First-principles data

dissociation of adsorbed Si₂H₆ into 2 adsorbed SiH₃ on Mo(321) at a Br precoverage of 6.3 nm⁻², supercell area of 1.11 nm² by rev-vdW-DF2 (remark: this method missed its lab check on clean surfaces' barriers; the layer rearranges into a higher form than its reference, and a lower one may exist; the barrier may be far too high, as the path may not begin at the reactant's lowest pose; only an estimate, as no saddle converged) → E_TS − E(separately adsorbed products) 3.04 eV